We ran r²SCAN+rVV10 on the etch step (*Ge)(*GeH)2Ge• + Br2(g) → (*Ge)(*GeH)2GeBr + Br(g) (the dangling bond taking Br from Br2) on hydrogen-terminated germanium (110) with one Ge-H bond per top-layer atom (1.36 nm² supercell) and found that its product Ge-Br bond length (new bond) is 2.36 angstrom.